DFT results

| compound | space group | system | functional | remark | γ_surf [J/m²] | expt. |
|---|---|---|---|---|---|---|
| (11-20) TlIn2P3 surface | P3m1, No. 156 | film thickness 8.4 Å | GGA-PBE | doubtful: it includes the strain energy of another functional's geometry | 0.5 | - |
| (001) rock-salt ZnO surface | - | film thickness 14.9 Å | PW91 | doubtful: it includes the strain energy of another functional's geometry | 0.5 | - |
| Fe3Si | Fm-3m | (110) surface, 3.9 Å film | BLYP | doubtful: it includes the strain energy of another functional's geometry | 1.6 | - |
| TaNbAsP | Imm2 | (010) surface, 3.4 Å film | MACE-MPA-0 (machine-learned potential) | - | 1.8 | - |
| (110) thortveitite-type Lu2Si2O7 surface | - | film thickness 10.6 Å | GGA-PBEsol | - | 1.1 | - |
| CdHg2SeTe2 | P3m1 | (11-20) surface, 6.9 Å film | r²SCAN+rVV10 | doubtful: it includes the strain energy of another functional's geometry | 0.3 | - |
| (11-20) In3NPAs surface | P3m1, No. 156 | film thickness 6.0 Å | GGA-PBE | doubtful: it includes the strain energy of another functional's geometry | 0.5 | - |
| (110) B2 PdCu surface | - | film thickness 6.3 Å | GGA-PBE | doubtful: it includes the strain energy of another functional's geometry | 1.6 | - |
| (100) Sn surface | Imma, No. 74 | film thickness 5.8 Å | AM05 | doubtful: it includes the strain energy of another functional's geometry | 0.4 | Sn (I41/amd): mean surface energy 0.69 J/m² |
| (100) Ti4O5 surface | I4/m, No. 87 | film thickness 9.9 Å | r²SCAN+D3(BJ)-ATM | - | 1.7 | - |
| (001) Sc2AlAs3 surface | Immm, No. 71 | film thickness 17.2 Å | GGA-PBEsol | doubtful: it includes the strain energy of another functional's geometry | 1.3 | - |
| (101) Bi2O2Se surface | I4/mmm, No. 139 | film thickness 11.2 Å | SevenNet-0+D3(BJ) (machine-learned potential) | - | 0.7 | - |